Calculated properties

We ran PBEsol (partly with r2SCAN force constants) + T-matrix and Boltzmann transport on a P dopant on a Ga site (P_Ga) in ZB gallium(III) arsenide (charge state +2, free-carrier scattering neglected, defect concentration 1 × 10²⁰ cm⁻³) (remark: the same calculation in r2SCAN missed its lab check on dopants that give free carriers; the defect's scattering is probably a little low) and found that its mode-averaged phonon-defect scattering rate at 0.5 THz with only the interatomic force constants (IFCs) perturbed is 0.0044 ns⁻¹, its mode-averaged phonon-defect scattering rate at 1 THz with only the interatomic force constants (IFCs) perturbed is 0.083 ns⁻¹, its mode-averaged phonon-defect scattering rate at 1.5 THz with only the interatomic force constants (IFCs) perturbed is 1.9 ns⁻¹, its mode-averaged phonon-defect scattering rate at 2 THz with only the interatomic force constants (IFCs) perturbed is 27 ns⁻¹, its mode-averaged phonon-defect scattering rate at 3 THz with only the interatomic force constants (IFCs) perturbed is 41 ns⁻¹ and its mode-averaged phonon-defect scattering rate at 4 THz with only the interatomic force constants (IFCs) perturbed is 11 ns⁻¹.